Computed values

At the r2SCAN level, Au$_4$KLa$_2$ (space group No. 139) shows a bulk modulus of 35 GPa.

According to r²SCAN+U, Cl$_4$Rb$_2$Ti (space group No. 15) has a bulk modulus of 17 GPa.

According to r2SCAN, Nb$_5$O$_{15}$V (space group No. 9) has a bulk modulus of 121 GPa.

At the r²SCAN+D4 level, LiPt2 (space group P-3m1) shows a bulk modulus of 162 GPa.